Computed values

| Formula | System | Method | Remark | Result |
|---|---|---|---|---|
| OH-terminated amorphous SiO$_{2}$ (4.1 OH nm⁻²) | reaction O-H* + MoO2Cl2 → O-MoO2Cl* + HCl at a full inhibitor layer of phenol (bound by phenol + OH* → C6H5O* + H2O; 4.1 per nm²), less one molecule per cell,, 1.45 nm² cell | optB88-vdW//r2SCAN+rVV10 | not checked against measurements; one patch of a glass that a learned potential made; the slab has a lower form | transition-state level, with the zero of energy at the separated reactants 0.87 eV; transition-state energy relative to the adsorbed state 1.53 eV; energy change of reaction from isolated reactants to adsorbed products 0.70 eV; reaction energy between isolated reactants and isolated products 0.28 eV |
| amine-functionalized monoclinic HfO$_{2}$(001) bearing 3.8 bridging NH$_{2}$ and 3.8 bridging OH groups per square nanometer | reaction Ru(tmm)(CO)3 → Ru(tmm)(CO)2* + CO (Ru(tmm)(CO)3 = tricarbonyl(trimethylenemethane)ruthenium), 1.06 nm² cell | optB88-vdW//r2SCAN+rVV10 | r2SCAN+rVV10 missed its lab check on barriers; a lower path may exist; the slab has a lower form | transition-state level, with the zero of energy at the separated reactants 0.89 eV |
| pristine (100) surface of TiN | reaction [C3H4F3S]* + Ru(EtCp)2 → EtCp* + [C3H4F3S]Ru(EtCp) (Ru(EtCp)2 = bis(ethylcyclopentadienyl)ruthenium) at a full inhibitor layer of CF3C2H4SH (bound by CF3C2H4SH → C3H4SF3* + ½ H2; 5.6 per nm²), 1.78 nm² cell | optB88-vdW//r2SCAN+rVV10 | not checked against measurements; from a constrained structure, not a true saddle | transition-state level, with the zero of energy at the separated reactants 11.73 eV; transition-state energy relative to the adsorbed state 12.67 eV |
| clean (111) surface of copper | reaction C2H2N3* + H2O → triazole + OH* at a full inhibitor layer of 1,2,4-triazole (bound by triazole → C2H2N3* + ½ H2; 5.4 per nm²), 1.48 nm² cell | optB88-vdW//r2SCAN+rVV10 | r2SCAN+rVV10 missed its lab check on layers' densities and losses; from a constrained structure, not a true saddle | transition-state level, with the zero of energy at the separated reactants 0.03 eV |